Computed values

compound, case, method, remark, E − E_min (E_min: lowest energy found for this film) [meV per cation]
a free-standing (010) film of 2 cation layers cut from polar orthorhombic (Pca21) Hf0.5Zr0.5O2, "polar axis c, Hf and Zr in alternate planes, with 2 × (O replaced by 2 F) on each face per 27 Å² cell", r2SCAN+rVV10, not checked against measurements; it may have no barrier to the lower form; only metastable, 456
a free-standing (110) film of 6 cation layers cut from tetragonal (P42/nmc) HfO2, "indexed on a 3.6 × 3.6 × 5.2 Å cell, with 1 × (3 O replaced by 2 N) on each face per 26 Å² cell", r2SCAN+rVV10, not checked against measurements; it may have no barrier to the lower form; only metastable, 95